compound & space group & system & method & remark & result \\
\hline
Ni$_{5}$SiO$_{7}$ & R3m & - & r2SCAN+U & - & theoretical density 5.90 g/cm^3; E$_{hull}$ (compound itself excluded from the hull) 27 meV per atom \\
HfPd3 & I4/mmm & - & r2SCAN & - & average formation energy E$_{f}$ for a vacancy set 1.71 eV \\
Ba2Ca3B2C3N4 & Fmmm & - & r2SCAN & - & theoretical density 3.81 g/cm^3; E$_{hull}$ (compound itself excluded from the hull) 17 meV per atom; cohesive energy (E$_{coh}$) 5.53 eV per atom \\
TaNbRe$_{2}$(331) surface & Fm$\bar{3}$m & - & PBEsol & - & surface energy per unit area 3.6 J/m² \\
KLiBa$_{2}$Th$_{4}$CO$_{3}$F$_{12}$ & Cmmm & - & r2SCAN+rVV10 & - & theoretical density 7.13 g/cm^3; E$_{hull}$ (compound itself excluded from the hull) -13 meV per atom; cohesive energy (E$_{coh}$) 6.34 eV per atom \\
Mg$_{15}$ZnS$_{16}$ & Cmm2 & - & r2SCAN & - & volume per atom 22 Å³ per atom \\
Sc$_{3}$InO$_{6}$ & Ia$\bar{3}$ & - & HSE06 & - & calculated E$_{g}$^dir 4.80 eV; theoretical density 4.72 g/cm^3; E$_{hull}$ (compound itself excluded from the hull) 20 meV per atom \\
MnSc$_{14}$HfO$_{24}$ & P$\bar{1}$ & - & r2SCAN & - & B$_{0}$ 179 GPa \\
Ba$_{5}$Sc$_{6}$O$_{14}$ & Cmc2$_{1}$ & - & r2SCAN & - & theoretical density 4.26 g/cm^3; E$_{hull}$ (compound itself excluded from the hull) 128 meV per atom; cohesive energy (E$_{coh}$) 6.33 eV per atom \\
Ti$_{3}$O$_{3}$N$_{2}$ & C2/m & Al substituting for Ti (Al$_{Ti}$) & r2SCAN, against HSE06's band edges & - & E$_{C}$ − E$_{D}$ 1.48 eV; acceptor energy level E$_{A}$ measured from the top of the valence band 1.43 eV; deepest defect transition level, from the nearer of the VBM and CBM 1.43 eV \\
Al4HfS8 & P2/m & - & G0W0 with spin-orbit coupling & - & calculated band gap 1.9 eV \\
Ba$_{3}$SrCaO(O$_{2}$)$_{4}$(001) surface & P4/nmm & - & r2SCAN & - & VBM depth below vacuum (semi-local functional) 4.65 eV; electron affinity at the semilocal level 1.75 eV \\
Cu$_{4}$Nb$_{4}$Mo$_{3}$Se$_{14}$ & R$\bar{3}$ & - & r2SCAN+rVV10 & - & volume per atom 19 Å³ per atom \\
BaTiP$_{2}$ & R$\bar{3}$m & - & HSE06 & - & calculated band gap 0.0 eV \\
Ba$_{2}$Si & P$\bar{6}$2m & - & r2SCAN & - & B$_{0}$ 25 GPa \\
InNbN$_{2}$ & P6$_{3}$/mmc & temperature: 300, doping: 20 & r2SCAN & - & complexity factor N$_{v}$*K* at an electron doping level of 10²⁰ cm⁻³ and T = 300 K 4.6; n-type PF_best/PF_worst at room temperature and the optimal doping for the best axis 1.1; complexity factor (p-type, 10²⁰ carriers/cm³, 300 K) 1.1; p-type power factor anisotropy at room temperature (best-axis peak over worst-axis value at the same doping) 1.7 \\
RbB$_{4}$CN$_{3}$ & Cmcm & - & r2SCAN & - & shear modulus μ 54 GPa; Young's modulus 135 GPa \\
SrZrW2N6 & C2/c & - & HSE06 & - & enthalpy of formation -0.9 eV per atom \\
Lu4Pd3 & I4/mmm & (001) surface & r2SCAN+rVV10 & - & electron work function 3.6 eV \\
SnGe$_{9}$Si$_{6}$(210) surface & F$\bar{4}$3m & - & r2SCAN & - & surface energy per unit area 1.2 J/m² \\
NaIn2VN4 & P3121 & - & a learned potential, on a structure that the potential relaxed and DFT didn't & - & V$_{MLIP}$ (MLIP-relaxed geometry, not DFT-relaxed) 14.22 Å³ per atom; formation energy from a machine-learning potential on its own relaxed structure without DFT relaxation -0.228 eV per atom; MLIP energy above competing phases (MLIP-relaxed structure, no DFT relaxation) 134 meV per atom \\
MnIn$_{23}$As$_{7}$TeSe$_{24}$(010) surface & Cm & - & r2SCAN+rVV10 & perhaps lowered by a distortion & surface energy per unit area 0.6 J/m² \\
Ca$_{2}$La$_{2}$Re$_{2}$O$_{9}$ & P321 & - & HSE06 & - & net spin moment 0.0 μB/atom \\
MgBe$_{2}$Te$_{2}$Se & P3m1 & As substituting for Te (As$_{Te}$) & the study of a defect (r2SCAN+rVV10, against HSE06's band edges, with one trapped carrier's self-interaction removed) & - & energy of formation of the defect with the Fermi energy at the gap centre, in the growth limit that favours it -0.04 eV \\
Sr$_{11}$Sb$_{4}$Te$_{5}$ & Cc & - & r2SCAN+rVV10 & - & enthalpy of formation -1.6 eV per atom \\
SiSe & Cmcm & - & HSE06 with spin-orbit coupling & - & difference between the direct and fundamental band gaps (HSE06+SOC) 0.07 eV; SOC-induced band gap narrowing (HSE06) 0.01 eV \\
Ni$_{2}$Ge$_{2}$Se$_{3}$S & Fmm2 & - & r2SCAN & - & B$_{0}$ 58 GPa \\
BaZn$_{3}$(NH$_{2}$)$_{3}$ClF$_{4}$ & P1 & - & derived from HSE06, and from the study of self-trapping (r2SCAN, with the carrier's self-interaction removed), with any spin-orbit correction & - & calculated band gap (including any spin-orbit correction) minus the self-trapped hole level depth 1.94 eV \\
monoclinic Ba$_{2}$TiO$_{4}$ & - & - & r2SCAN+rVV10 & - & electron self-trapping energy 0.62 eV; electron polaron level depth (E$_{CBM}$ − ε$_{pol}$) 1.89 eV; Ti-site electron polaron level below the conduction band edge 1.89 eV \\
HgSi$_{2}$O$_{4}$ & Imma & - & HSE06 & - & net spin moment 0.0 μB/atom \\
Ta$_{2}$Nb$_{4}$AuBi & Cmcm & - & r2SCAN & - & theoretical density 11.76 g/cm^3; E$_{hull}$ (compound itself excluded from the hull) 75 meV per atom; cohesive energy (E$_{coh}$) 5.94 eV per atom; electronic density of states at the Fermi level N(E$_{F}$) 0.75 per eV per atom \\
Ta$_{3}$CdP$_{2}$S$_{2}$ & P$\bar{6}$2m & - & r2SCAN & - & volume per atom 18 Å³ per atom \\